Calculated properties

[rVV10] Hf5S7Se3 in Cm: hole mass (harmonic mean over directions) = 0.642 m_e, shear modulus (Hill average) = 24.34 GPa, Young's modulus (Hill average) = 60.09 GPa, Poisson's ratio (Hill average) = 0.234